PBEsol run on trigonal Ca2S3Zn [P-3m1] finished: formation enthalpy = -1.62 eV atom⁻¹
LDA run on cubic Cd3GeTe4 [Pm-3m] finished: formation enthalpy = -0.21 eV atom⁻¹
r2SCAN run on orthorhombic Ge3PdPt5 [Amm2] finished: formation enthalpy = -0.41 eV atom⁻¹
PBEsol+D3 run on tetragonal GeInLiS4 [I-4] finished: formation enthalpy = -0.80 eV atom⁻¹